First-principles data

Calculations on yttrium oxytungstate (P212121) with r2SCAN yield a heat of formation of -3.31 eV per atom. Measurements on Y2WO6 (P2/c) find a formation enthalpy of -2929 kJ/mol. With r2SCAN, we obtain for LuO(OH) (Pmn21) a modulus of elasticity in shear of 67 GPa and a Young modulus of 169 GPa. With r2SCAN, we obtain for the (010) surface of Ti3O5(OH)2 (Cm) a surface energy of 0.66 J/m². With r2SCAN+rVV10, we obtain for Ag2HgSnSeS3 (Cm) a heat of formation of -0.28 eV per atom. Calculations on Cu1 Ge2 Hf2 Zn1 (P42/mmc) with r2SCAN yield a cell volume per atom of 16.3 Å3/atom. With r2SCAN, we obtain for Gd1 O4 Pa1 (Pmmn) a max. atomic moment of 6.88 μB, a saturation magnetization of 0.00 T and a ferromagnetic stabilization energy relative to the lowest competing magnetic order of -2 meV per magnetic atom. Calculations on wurtzite manganese monoxide with r2SCAN yield a calculated density of 4.58 g/cc, an E_compound − E_competing phases of 8 meV per atom and a cohesive energy E_c of 4.94 eV per atom. In experiments on MnO (Fm-3m), the density is 5.45 g/cm³ (298 K). In experiments on MnO (rock-salt, Fm-3m), the cohesive energy is 4.75 eV per atom. With r2SCAN+rVV10, we obtain for Cd1 Cu2 Ge1 O4 (I-42m) a heat of formation of -1.09 eV per atom. With r2SCAN, we obtain for In1 S6 Sm3 (Pnnm) a calculated density of 5.63 g/cc. With r2SCAN, we obtain for N3 Ti4 (I4132) a cell volume per atom of 10.8 Å3/atom. Calculations on Ba1 Hf2 S4(201) (P21/m) with r2SCAN yield a vacuum work function of 2.66 eV. Calculations on O4 P1 Sn1 (C2/c) with HSE06 yield a calculated minimum direct energy gap of 4.97 eV, a calculated E_g (with SOC) of 4.80 eV, a calculated density of 4.10 g/cc and an E_compound − E_competing phases of 21 meV per atom. With r2SCAN, against HSE06's band edges, we obtain for interstitial H (H_i) in famatinite In0.25Ga0.75As a donor ionisation energy (E_C − E_D) of 0.17 eV, an E_A − E_V of 0.82 eV, an ionisation energy of the defect's deepest level with respect to the closer band edge of 0.17 eV and a H⁺ interstitial formation energy at the valence band edge of 1.39 eV. With r2SCAN, we obtain for Nb1 O6 Rb1 Te1 (Ima2) a calculated density of 4.89 g/cc and a cohesive energy E_c of 5.00 eV per atom. With r2SCAN+rVV10, we obtain for Br31 Cu1 Zr16 (R3m) a net magnetization of 0.00 μ_B/atom. Calculations on Sc2IF5 (P4/mmm) with r2SCAN yield a bulk modulus of 75 GPa. Calculations on beta-dimolybdenum nitride(101) with r2SCAN yield a surface energy of 2.31 J/m². With r2SCAN, we obtain for Au4 Hf3 O8(11-20) (R-3m) a surface energy of 0.80 J/m². With r2SCAN, we obtain for hafnium vanadate (R-3m) a net magnetization of 0.00 μ_B/atom. Calculations on Ga2 Na1 Pt1(011) (Pnma) with r2SCAN+rVV10 yield a vacuum work function of 3.12 eV. With r2SCAN+rVV10, we obtain for Ba2 Mo1 O4 (I4/mmm) (without spin polarization) a calculated bandgap energy of 0.00 eV. With r2SCAN, we obtain for La2Ta2C3 (C2/m) a calculated density of 9.91 g/cc, a cohesive energy E_c of 7.09 eV per atom and an electronic density of states at the Fermi level N(E_F) of 0.393 per eV per atom. With r2SCAN, we obtain for the (103) surface of Ag2PbMgS4 (I-4) (remark: perhaps lowered by a distortion) a surface energy of 0.40 J/m². With r2SCAN+rVV10, we obtain for Pt9Te7 (R3m) a calculated density of 12.85 g/cc, an E_compound − E_competing phases of 99 meV per atom, a cohesive energy E_c of 4.76 eV per atom and an electronic density of states at the Fermi level N(E_F) of 0.46 per eV per atom.